FeCo2PtNi4 in P4mm; DFT (PBE); heat of formation -0.1 eV/atom
ordered Hf₀.₅Ti₀.₅Ge in P2₁/m; SCAN (remark: doubtful: it includes the strain energy of another functional's geometry); heat of formation -0.7 eV/atom
LiRhPtBi in F4̄3m; DFT (PBEsol); heat of formation -0.2 eV/atom
Pb₂SnHfO₆ in P4/mmm; MACE-MPA-0 (machine-learned potential); heat of formation -2.1 eV/atom
Pd₃CoSe₂Te₂ in P3m1; DFT (PBE); heat of formation -0.2 eV/atom
CeLaZn₄ in Imm2; MACE-MPA-0 (machine-learned potential); heat of formation -0.3 eV/atom
WReSeTe₃ in Pm; LAK (remark: doubtful: it includes the strain energy of another functional's geometry); heat of formation 0.0 eV/atom
In2SeS in P-6m2; DFT-LDA (remark: doubtful: it includes the strain energy of another functional's geometry); heat of formation -0.5 eV/atom